Q: What does r2SCAN+rVV10 give for orthorhombic ZnPtS₂ [Pnnm]?
A: The net magnetization is 0.0 μ_B/atom.

Task: estimate the r2SCAN+U result for triclinic Sr₃VO₅ [P1].
Answer: net magnetization 0.0 μ_B/atom

Q: What does r²SCAN give for hexagonal PdB [P6₃/mmc]?
A: The net magnetization is 0.0 μ_B/atom.

Q: What does r2SCAN+rVV10 give for rhombohedral MoNi₂ZnP₃ [R3m]?
A: The net magnetization is 0.0 μ_B/atom.

Q: What does r²SCAN give for monoclinic Cu₃IrO₅ [P2₁]?
A: The net magnetization is 0.0 μ_B/atom.

Task: estimate the r²SCAN result for rhombohedral Co₉Ge [R32].
Answer: net magnetization 1.6 μ_B/atom

Q: What does r²SCAN give for tetragonal InOsO₄ [I4₁md]?
A: The net magnetization is 0.0 μ_B/atom.

Q: What does r2SCAN+rVV10 give for PAt3O4 [P2/c]?
A: The net magnetization is 0.0 μ_B/atom.

Q: What does r2SCAN+U give for triclinic HfW₄O₁₂ [P1̄]?
A: The net magnetization is 0.0 μ_B/atom.

Task: estimate the r²SCAN result for MnFeO3 [R3].
Answer: net magnetization 0.2 μ_B/atom

Q: What does r²SCAN give for orthorhombic BaCoTe₃ [Pbcm]?
A: The net magnetization is 0.0 μ_B/atom.

Q: What does r²SCAN give for tetragonal Na₂La₂Sb₂O [I4/mmm]?
A: The net magnetization is 0.0 μ_B/atom.

Q: What does r2SCAN+U give for orthorhombic MnScTiO₅ [P2₁2₁2₁]?
A: The net magnetization is 0.0 μ_B/atom.

Q: What does r²SCAN give for tetragonal Ta₃Pt₄C [P4/nmm]?
A: The net magnetization is 0.0 μ_B/atom.

Q: What does r2SCAN+rVV10 give for orthorhombic HfZrSnO₅ [Pnma]?
A: The net magnetization is 0.0 μ_B/atom.

Task: estimate the r²SCAN result for triclinic Ag₂HfIrO₅ [P1] (remark: the magnetic order is undecided).
Answer: net magnetization 0.1 μ_B/atom

Task: estimate the r²SCAN result for monoclinic Sr₂CoSe₄ [P2₁/c] (remark: the magnetic order is undecided).
Answer: net magnetization 0.3 μ_B/atom

Task: estimate the rev-vdW-DF2 result for hexagonal Sc₂CrCo₃ [P6₃/mmc].
Answer: net magnetization 0.0 μ_B/atom

Q: What does r2SCAN+rVV10 give for cubic Na3SbSe4 [I-43m]?
A: The net magnetization is 0.0 μ_B/atom.

Task: estimate the r2SCAN+rVV10 result for LaSe2F [Imma].
Answer: net magnetization 0.0 μ_B/atom

Q: What does PBEsol give for tetragonal Nb₂V₄InSn [P4/mmm]?
A: The net magnetization is 0.0 μ_B/atom.

Q: What does r2SCAN+rVV10 give for rhombohedral Cs₃Ag₃As₂ [R3̄m]?
A: The net magnetization is 0.0 μ_B/atom.

Task: estimate the r²SCAN result for triclinic Al₂O₃ [P1̄].
Answer: net magnetization 0.0 μ_B/atom

Q: What does r2SCAN+rVV10 give for monoclinic AlHTe [P2₁/c]?
A: The net magnetization is 0.0 μ_B/atom.